First-principles data

iridium monosilicide (IrSi) (space group No. 62), interstitial F diffusion, at rest F takes a site of Si and pushes that atom out, in the fastest direction, along [010], under 1 bar each of HF and H2, as if the solution stayed dilute and no compound formed by RPBE + harmonic transition-state theory on rescaled r²SCAN geometries and vibrations (remark: not checked against measurements; the barrier along one axis is at rougher settings; one hop wasn't confirmed by a DFT saddle, so a barrier may be higher) -> log10 of the permeability in atoms/(m s) (100 °C) -37.8, log10 of the permeability in atoms/(m s) (400 °C) -13.4, log10 of the permeability in atoms/(m s) (800 °C) -2.0